First-principles data

When the reaction O-SiH2I* + OH → O-SiHI* + H2O (hydrogen abstraction by a radical; following O-H* + SiH2I2 → O-SiH2I* + HI; the grafted Si is bonded to one O of the surface) on (101)-oriented alpha-cristobalite SiO₂ with a silanol number of 4.9 OH/nm2 (all single silanols) (in-plane supercell area of 1.63 nm²) is calculated with r2SCAN+rVV10 (remark: the saddle may be that of another motion), the zero-point correction to the barrier height measured from the adsorbed reactants is -0.04 eV and the zero-point energy correction to the transition-state energy relative to the separated reactants is 0.03 eV.